crystal, symmetry, theory, remark, mixing energy relative to Ni₃Co and Pt₃Co in the Pm-3m structure [meV/atom]
Co₂PtNi₅, "I4/mmm, tetragonal", LDA (VWN), doubtful: it includes the strain energy of another functional's geometry, -0.883